When the (010) surface plane of Sc2Zr2O7 (space group C2/m, No. 12) (13.3 Å thick) is calculated with DFT-HSE06, the calculated band gap is 5.5 eV.
We ran DFT-r2SCAN on SnGeSiO6 (space group P312, No. 149) and found that its lattice constant a is 4.769 Å and its lattice constant c is 4.401 Å.
We ran DFT (LDA) on the (110) surface plane of LaAuSn (space group F-43m, No. 216) (12.2 Å thick) (remark: doubtful: it includes the strain energy of another functional's geometry) and found that its surface energy is 1.3 J/m2.
When Se_Te (next to 4 Cd) in BeCd4Te5 (space group I-4, No. 82) (sublattice concentration 1/20) is calculated with PET-OMat-S (machine-learned potential), the substitution energy is -0.3 eV.
We ran MS1 on Pd2PtCu2 (space group Pm, No. 6) and found that its density of states within about 0.4 eV of the Fermi level is 0.818 states/eV per atom.
When In_Ge in Hf5Ge3 (space group P63/mcm, No. 193) (sublattice concentration 1/12) is calculated with SevenNet-l3i5 (machine-learned potential), the substitution energy is 1.7 eV.
We ran r2SCAN+SOC on I_S (next to 2 Sn and 1 Zr) in ZrSn3S4Se4 (space group C2/m, No. 12) (sublattice concentration 1/8) (remark: doubtful: it includes the strain energy of another functional's geometry) and found that its substitution energy is 0.2 eV.
We ran DFT-PBEsol on Ga2Al2N3P (space group R3m, No. 160) and found that its bulk modulus is 142 GPa.
We ran DFT-PBEsol on the (110) surface plane of Ca4YIn5 (space group P4/mmm, No. 123) (8.0 Å thick) and found that its surface energy is 0.8 J/m2.
We ran HSEsol on the (11-20) surface plane of Sr2PdCuAs2 (space group P-6m2, No. 187) (4.2 Å thick) and found that its calculated band gap is 0.0 eV.
We ran DFT-HSE06 on neutral S_Se in CdZn5S5Se (space group R3, No. 146) (cell size N_atoms = 48) and found that its calculated widest gap near the Fermi level is 2.927 eV and its calculated gap between filled and empty levels is 2.927 eV.
We ran r2SCAN+SOC on the (001) surface plane of Au5Ag6Ga (space group Immm, No. 71) (17.9 Å thick) and found that its work function is 4.6 eV.
When Pt substituting for Al in double perovskite Sr2AlTaO6 (space group Fm-3m) (1 in 4) is calculated with N12-SX, the calculated widest gap near the Fermi level is 2.718 eV and the calculated gap between filled and empty levels is 0.000 eV.
We ran DFT (LDA) on the (100) surface plane of PdNiP (space group P4/nmm, No. 129) (14.3 Å thick) and found that its work function is 5.4 eV.
When BaMgLa2O5 (space group Immm, No. 71) is calculated with DFT-HSE06, the formation energy is -3.2 eV/atom.
We ran vdW-DF3-opt1 on Y3Ge2 (space group P4/mbm) (remark: doubtful: it includes the strain energy of another functional's geometry) and found that its formation energy is -0.9 eV/atom.
We ran SCAN on Y4CS2 (space group Cmmm) and found that its calculated band gap is 0.0 eV.
We ran r2SCAN+rVV10 on neutral V_O (site 3 of 4) in Na4CoO4 (space group P-1, No. 2) (cell size N_atoms = 36) (remark: not the ground state) and found that its net spin moment of the cell is 18 μB and its largest spin moment on one atom is 3.006 μB.
We ran TPSS on a neutral K vacancy in KNaMg2Bi2 (space group P4mm) (24-atom cell) and found that its calculated widest gap near the Fermi level is 0.394 eV and its calculated gap between filled and empty levels is 0.000 eV.
When the (101) surface plane of CoAu5 (space group P4/mmm, No. 123) (11.1 Å thick) is calculated with HSE12s (remark: doubtful: the cells may be in different spin or electronic states, so their differences needn't come from the stated change), the density of states within about 0.2 eV of the Fermi level is 0.279 states/eV per atom, the spin polarisation near the Fermi level is -6.07 % and the largest spin moment on one atom is 2.588 μB.
When neutral V_Pt in PtAu2 (space group P-3m1, No. 164) (cell size N_atoms = 27) is calculated with DFT-PBEsol, the mean outward shift of the defect site's first shell of neighbours is -0.038 Å and the largest shift of a host atom is 0.094 Å.
When the (11-20) surface plane of Hf4C2AsS (space group P-6m2, No. 187) (6.7 Å thick) is calculated with DFT-PBEsol, the work function is 3.8 eV.
We ran DFT-PBEsol on the (100) surface plane of Ca2Au2Cu (space group Immm, No. 71) (6.3 Å thick) and found that its surface energy is 1.0 J/m2.
When Pd_Cu in CoAuCuSn3 (space group P-3m1, No. 164) (sublattice concentration 1/6) is calculated with DFT (LDA), the density of states within about 0.4 eV of the Fermi level is 0.530 states/eV per atom.
When neutral Ga_Al (site 3 of 4) in In2GaAl4P7 (space group Cm, No. 8) (pure-element reservoirs, 28-atom supercell) is calculated with DFT-PBEsol, the formation energy is 0.4 eV.
When PdPt5Cu4 (space group P2/m, No. 10) is calculated with MS1, the density of states within about 0.4 eV of the Fermi level is 0.782 states/eV per atom.
When Au_Si (site 2 of 2) in silicon(IV) oxide (space group P212121, No. 19) (sublattice concentration 1/16) is calculated with DFT-r2SCAN, the mean distance from the doped site to its 4 nearest neighbours is 1.925 Å and the change in volume per atom is -0.123 %.
When P_O (5-fold site) in palmierite-type barium orthovanadate (12.5% P-doped) is calculated with vdW-DF-C09, the net spin moment of the cell is 1 μB and the largest spin moment on one atom is 0.659 μB.
We ran DFT-HSE06 on a thin film exposing the (010) face of Zr2ZnAl (slab thickness of about 8 Å, surface indexed in the ordered cell) and found that its density of states within about 0.2 eV of the Fermi level is 0.804 states/eV per atom.
When La3Rh2C2N3 (space group I4/mmm, No. 139) is calculated with r2SCAN+D3(BJ), the density of states within about 0.4 eV of the Fermi level is 0.263 states/eV per atom.
When the (100) surface of Ti5Au2Al (space group I4/mmm) (6.0 Å film) is calculated with DFT-HSE06, the density of states within about 0.2 eV of the Fermi level is 0.561 states/eV per atom.
When YNiAl2 (space group Cmcm, No. 63) is calculated with MACE-MPA-0 (machine-learned potential), the shear modulus (Hill average) is 54.11 GPa, the Young's modulus (Hill average) is 132.9 GPa, the Poisson's ratio (Hill average) is 0.228, the longitudinal speed of sound in a polycrystal is 5.725 km/s, the transverse speed of sound in a polycrystal is 3.397 km/s and the elastic Debye temperature is 428.6 K.